- NiRh4ZnAl2 [P4/mmm]: r2SCAN unscreened plasma energy of free electrons 4.46 eV, least unscreened plasma energy over polarisations 4.41 eV, lowest plasmon 19.80 eV, plasmonic quality −ε1/ε2 at 633 nm 0.09, sunlight absorbed by an opaque piece 41 %, daylight through a 10 nm film 20 %
- CaSi [P212121]: r2SCAN calculated band gap 0.62 eV
- trigonal YSrCsCl6 [P312]: r2SCAN+rVV10 quadrupole coupling size (Sr) 13.7 MHz, highest NQR line (Sr) 2.28 MHz, field gradient Vzz (Y) -0.57 ×10²¹ V/m², field gradient's asymmetry (Y) 0.00, field gradient Vzz (Cl) 3.13 ×10²¹ V/m², field gradient's asymmetry (Cl) 0.59
- orthorhombic Na2TbMoO8P [Ibca]: r2SCAN mean Bader basin volume (Na) 9.9 Å³, mean Bader basin volume (Tb) 13.0 Å³, mean Bader basin volume (Mo) 11.2 Å³, mean Bader basin volume (P) 2.7 Å³, mean Bader basin volume (O) 17.4 Å³
- hexagonal FeB2 [P63/mmc]: r2SCAN unscreened plasma energy of free electrons 2.53 eV, least unscreened plasma energy over polarisations 2.00 eV, lowest plasmon 6.08 eV, sunlight absorbed by an opaque piece 50 %, daylight through a 10 nm film 20 %, width of hyperbolic range 0.00 eV
- CoF3 [C2/m]: HSE06 sizes of the largest moments within atomic spheres (Co) 3.15 μB, sizes of the largest moments within atomic spheres (F) 0.20 μB [experiment: CoF3 (rhombohedral VF3 type, R-3c): ordered moment 4.4 μB (for Co, neutron diffraction)]
- triclinic C12H8MnN10 [P-1]: r2SCAN+rVV10 mean field temperature 12 K, Curie Weiss temperature -12 K, magnon bandwidth 1.2 meV, fastest magnon speed 1.4 km/s
- tetragonal Bi4AgRh3Ba2 [P-4m2]: r2SCAN+rVV10 width of hyperbolic range 0.00 eV, mean interband ε2 from 800 to 2500 nm 30
- rhombohedral SmTlSe2 [R-3m]: r2SCAN+rVV10 hole mass (in the ab plane) 0.40 m_e, hole mass (along c) 0.18 m_e
- monoclinic NpY2Li2S6 [C2/m]: r2SCAN magnetic moment 0.00 μB/atom
- BaWO4 [P21/c]: r2SCAN elastic constant (C11) 157 GPa, elastic constant (C12) 35.0 GPa, elastic constant (C13) 57.5 GPa, elastic constant (C22) 131 GPa, elastic constant (C23) 44.3 GPa, elastic constant (C33) 111 GPa
- cubic AuSc [Pm-3m]: r2SCAN electrons per atom (filled shells, Sc 3d) 1.9, band centre from the Fermi level (filled shells, Sc 3d) -2.46 eV, electrons per atom (filled shells, Au 5d) 9.6, band centre from the Fermi level (filled shells, Au 5d) -5.22 eV
- LuAl(BO3)2 [R-3]: r2SCAN volume 9.5 Å³/atom
- triclinic C8H16Mn3N6O16 [P-1]: HSE06 calculated least direct gap 3.78 eV
- tetragonal Ag2Mg9Ba [I41/amd]: r2SCAN interband ε2 (0.5 eV) 103, interband ε2 (0.75 eV) 70, interband ε2 (1 eV) 51, interband ε2 (1.25 eV) 36, interband ε2 (1.5 eV) 31, interband ε2 (2 eV) 18
- orthorhombic La3BO3N2 [Pnma]: r2SCAN bulk modulus 133 GPa